Experiment gives BiFeO3 (R3c) at ambient pressure an ordered moment of 3.8 μB (for Fe, approximate). Calculations on rhombohedral BFO (R3c) (under an applied pressure of 15 GPa) with LDA+U yield a largest atomic spin magnetic moment of 4.209 μ_B.